Computed values

CaZnBi2 in I4/mmm; DFT-r2SCAN; shear modulus of elasticity 19 GPa; modulus of elasticity in tension 48 GPa
ThNbSi3 in P6_3/mmc; DFT-r2SCAN; shear modulus of elasticity 92 GPa; modulus of elasticity in tension 227 GPa
BaCu2V2O8 in I-42d; r2SCAN+U; shear modulus of elasticity 39 GPa; modulus of elasticity in tension 98 GPa
TiCo6Ge6 in P6/mmm; DFT-r2SCAN; shear modulus of elasticity 113 GPa; modulus of elasticity in tension 283 GPa
Lu2ZrO5 in C2/m; DFT-r2SCAN; shear modulus of elasticity 65 GPa; modulus of elasticity in tension 170 GPa
CrGa2 in C2/c; DFT-r2SCAN; shear modulus of elasticity 54 GPa; modulus of elasticity in tension 132 GPa
Ni2PdSi4 in R-3m; DFT-r2SCAN; shear modulus of elasticity 70 GPa; modulus of elasticity in tension 186 GPa
Mn5PdS8 in C2/m; DFT-r2SCAN; shear modulus of elasticity 22 GPa; modulus of elasticity in tension 61 GPa
ScO2 in C2/m; DFT-r2SCAN; shear modulus of elasticity 95 GPa; modulus of elasticity in tension 244 GPa
LaAuO2 in R-3m; DFT-r2SCAN; shear modulus of elasticity 20 GPa; modulus of elasticity in tension 55 GPa
VTeI in I-4m2; DFT-r2SCAN; shear modulus of elasticity 17 GPa; modulus of elasticity in tension 43 GPa
Fe3Al2Ge in P63/mmc; DFT-r2SCAN; shear modulus of elasticity 75 GPa; modulus of elasticity in tension 192 GPa